Calculated properties

Calculations on trigonal As1 Ga2 N1 (#156) with HSE06 yield a volume per atom of 17 Å^3/atom.
With TM, we obtain for Al2Ga2PAsSb2 (Amm2) (remark: doubtful: the cell isn't fully relaxed) a m$_{e}$* of 0.15 m_e.
With GFN1-xTB (tight binding), we obtain for tetragonal As1 B2 P1 (#115) (P = 16 GPa) a calculated electronic band gap of 1.4 eV.
With PET-OMAD-S (machine-learned potential), we obtain for tetragonal ScTaO$_{4}$ (scandium tantalate) (#119) (uniaxial strain ε = -1.5% along [001]) a volume per atom of 13 Å^3/atom.